Calculated properties

KNa4Cl5 [C2/m], Cd substituting for Na (site 1 of 2), 1 in 12
functional: SCAN
remark: doubtful: it includes the strain energy of another functional's geometry
substitution energy E_sub: 3.47 eV

MoVB₄ [Pmmm, #47], W at the vanadium position (W_{V}), 1 in 4
functional: PBEsol
substitution energy E_sub: 1.87 eV

ordered Hf₀.₅Zr₀.₅O₂ [P4̄m2, #115], Y at the Hf position (YHf), 1 in 4
functional: PBEsol
remark: doubtful
substitution energy E_sub: 2.38 eV

GaSe, Zn at the Ga position (ZnGa) in a sheet, 1 in 18
functional: PBE
substitution energy E_sub: 0.85 eV

Al₂GaP₃ [P3m1, #156], Zn at the Ga position (ZnGa), 1 in 4
functional: r2SCAN
substitution energy E_sub: 1.20 eV

ferroelectric LiTaO3 [R3c], Zn substituting for Li, 1 in 8
functional: PBE
substitution energy E_sub: 3.36 eV

CdGe2SiTe5 [P3m1], Li substituting for Cd, 1 in 4
functional: SevenNet-l3i5 (machine-learned potential)
remark: doubtful: it includes the strain energy of another functional's geometry
substitution energy E_sub: -0.72 eV

ordered Cd₀.₅Zn₀.₅Te [P3m1, #156], Bi at the Cd position (BiCd) (site 1 of 3), 1 in 9
functional: SevenNet-l3i5 (machine-learned potential)
substitution energy E_sub: 1.19 eV

TiMoS4 [P-6m2], Se substituting for S (next to 3 Mo), 1 in 16
functional: LDA
remark: doubtful: it includes the strain energy of another functional's geometry
substitution energy E_sub: 0.48 eV

NiCoSi₄ [R3̄m, #166], Ag at the Co position (AgCo), 1 in 4
functional: PET-OMat-S (machine-learned potential)
substitution energy E_sub: 3.44 eV

AuSb₂ [Pa3̄, #205], Si at the Sb position (SiSb), 1 in 16
functional: PBEsol
substitution energy E_sub: 0.45 eV

VMgAs₂ [P6₃/mmc, #194], Au at the Mg position (Au_{Mg}), 1 in 8
functional: SevenNet-l3i5 (machine-learned potential)
substitution energy E_sub: 0.03 eV